Computed values

| compound | symmetry | case | functional | remark | result |
|---|---|---|---|---|---|
| BaPdGa6 | P4/mmm | neutral Ga-on-Pd antisite, 32-atom cell | DFT (PBEsol) | - | density of states within about 0.4 eV of the Fermi level 0.280 states/eV per atom |
| AgAu2Sn | Cmc21 | - | hybrid DFT (HSE06) | - | density of states within about 0.4 eV of the Fermi level 0.240 states/eV per atom |
| CuNiTi4 | P4/mmm, #123 | - | hybrid DFT (HSE06) | - | density of states within about 0.4 eV of the Fermi level 0.488 states/eV per atom |
| Al2ZnNi2 | P-3m1, #164 | neutral Al vacancy defect (Vac_Al), 30-atom cell | DFT (PBEsol) | - | density of states within about 0.4 eV of the Fermi level 0.470 states/eV per atom |
| Ta2CSi | P6_3/mmc, #194 | neutral Ta vacancy defect (Vac_Ta), 32-atom cell | DFT (PBEsol) | - | density of states within about 0.4 eV of the Fermi level 0.384 states/eV per atom |
| delafossite CoPtO2 | - | F at the O position (F_O), 1 in 14 | DFT (PBEsol) | - | density of states within about 0.4 eV of the Fermi level 0.379 states/eV per atom |
| Zn5Sr2Ge3 | Cmm2, #35 | Al at the Zn position (Al_Zn) (next to 1 Ge and 4 Zn), 1 in 15 | TM | - | density of states within about 0.4 eV of the Fermi level 0.246 states/eV per atom |
| Zn4MgCa2Ge3 | P-4m2, #115 | - | DFT (LDA) | - | density of states within about 0.4 eV of the Fermi level 0.212 states/eV per atom |
| LaAg3Al2 | P6/mmm | In substituting for Al, 1 in 12 | mBEEF | - | density of states within about 0.4 eV of the Fermi level 0.526 states/eV per atom |
| GeSi6C | Amm2, #38 | Sb at the Ge position (Sb_Ge), 1 in 4 | hybrid DFT (HSE06) | - | density of states within about 0.4 eV of the Fermi level 0.099 states/eV per atom |
| Pt2CoZr | P4/mmm, #123 | - | DFT (r2SCAN) | - | density of states within about 0.4 eV of the Fermi level 0.398 states/eV per atom; spin polarisation near the Fermi level -55.78 %; largest spin moment on one atom 1.343 μB |
| HfSnSe2Te2 | P-3m1 | neutral Sn-on-Hf antisite, 24-atom cell | revTPSS | - | density of states within about 0.4 eV of the Fermi level 0.229 states/eV per atom |
| L12 Ru3Nb | Pm-3m, #221 | - | TASK | - | density of states within about 0.4 eV of the Fermi level 1.003 states/eV per atom |
| Pt4SSe7 | P3m1, #156 | neutral H interstitial defect (H_i), 36-atom cell | rVV10 | - | density of states within about 0.4 eV of the Fermi level 0.273 states/eV per atom |
| AgPd4Sr | F-43m, #216 | - | DFT (r2SCAN) | - | density of states within about 0.4 eV of the Fermi level 0.570 states/eV per atom |
| V9Te2Se6 | P1, #1 | - | DFT (LDA) | - | density of states within about 0.4 eV of the Fermi level 0.691 states/eV per atom |
| L12 GaFe3 | - | Bi at the Ga position (Bi_Ga), 1 in 8 | DFT (r2SCAN) | - | density of states within about 0.4 eV of the Fermi level 0.461 states/eV per atom; spin polarisation near the Fermi level -31.52 %; net spin moment of the cell 59.76 μB; largest spin moment on one atom 2.660 μB |
| V3Al | Pm-3n | Co substituting for Al, 1 in 8 | DFT (PBEsol) | - | density of states within about 0.4 eV of the Fermi level 1.369 states/eV per atom; net spin moment of the cell 0.000 μB; largest spin moment on one atom 0.000 μB |
| W3NbS6Te2 | P3m1, #156 | Cl at the S position (Cl_S) (site 2 of 6), 1 in 18 | r²SCAN+SOC | - | density of states within about 0.4 eV of the Fermi level 0.225 states/eV per atom |
| MnSc5Mg3Si6 | C2/m, #12 | far pair | DFT (PBEsol) | - | density of states within about 0.4 eV of the Fermi level 0.483 states/eV per atom; spin polarisation near the Fermi level 0.47 %; net spin moment of the cell 6.479 μB; largest spin moment on one atom 3.280 μB; interaction energy of the pair (negative for attraction) -0.155 eV |
| Y6Al2N | Fm-3m | neutral H interstitial, 36-atom cell | r²SCAN+D3(BJ) | - | density of states within about 0.4 eV of the Fermi level 0.751 states/eV per atom |
| AuAgTe | C2/m, #12 | S at the Te position (S_Te), 12.5% S | WC | - | density of states within about 0.4 eV of the Fermi level 0.206 states/eV per atom |
| Sc4As3Te | P6_3/mmc, #194 | Bi at the As position (Bi_As) (site 1 of 2), 4.17% Bi | HSE03 | - | density of states within about 0.4 eV of the Fermi level 0.257 states/eV per atom |
| SnAl2Sr3O9 | P-3m1, #164 | Si at the Al position (Si_Al), 16.7% Si | DFT (r2SCAN) | doubtful: the average over energy may be far from the value at the Fermi level itself, and can even change the other way | density of states within about 0.4 eV of the Fermi level 0.497 states/eV per atom |